Formula, Space group, System, Theory, Remark, ²⁹Si Fermi contact term [MHz], Anisotropic ²⁹Si hyperfine constant b (A∥ = a + 2b) [MHz]
diamond cubic Si, -, "chromium interstitial defect adjacent to a substitutional aluminum impurity (Crᵢ–Al(Si)), charge +1, spin 2, about Cs symmetry, nucleus: Si with 4 Si at 2.33 to 2.36 Å, 4.86 Å from the atom with the most spin, mean of 2 alike", PBEsol on HSE06 geometries, the isotropic part lacks core polarization, -5.90, -0.63
4H-SiC, No. 186, "silicon vacancy defect adjacent to chlorine at the carbon position (Vac(Si)–Cl(C)), 4H polytype, charge +2, spin 3/2, on the hexagonal site of Si and the quasi-cubic site of C, about Cs symmetry, nucleus: Si with 4 C at 1.84 to 1.90 Å, 1.84 Å from the atom with the most spin", PBEsol on HSE06 geometries, a state with opposed spins is lower; the ground state is unsure; the isotropic part lacks core polarization, 8.83, 0.14
β-Si₃N₄, No. 176, "native nitrogen interstitial (Nᵢ), charge +2, spin 1/2, about Cs symmetry, nucleus: Si with 4 N at 1.67 to 1.94 Å, 2.68 Å from the atom with the most spin", r²SCAN on HSE06 geometries, the isotropic part lacks core polarization, -46.2, -7.29